Task: estimate the r²SCAN on r²SCAN+rVV10 geometries result for a Xe atom (in FXe; bonded to F, and to O of the surface) of reacted XeF2 (split into FXe (on O) and F (on Zn)) on ZnO(101̄0) (wurtzite), fluorinated, 11.9 F per square nanometre (areal coverage of 0.75 per square nanometer) (remark: the surface is metastable, as it has a lower form; other products may be lower).
Answer: Bader charge of Xe (ground state) 1.11 e